r²SCAN run on PrMn2Ge2 [I4/mmm, No. 139] finished: electrons per atom (filled shells, Pr 5d) = 2.3, band centre from the Fermi level (filled shells, Pr 5d) = -2.59 eV, electrons per atom (filled shells, Mn 3d) = 5.6, band centre from the Fermi level (filled shells, Mn 3d) = -3.17 eV, electrons per atom (filled shells, Ge 4s) = 1.4, band centre from the Fermi level (filled shells, Ge 4s) = -9.12 eV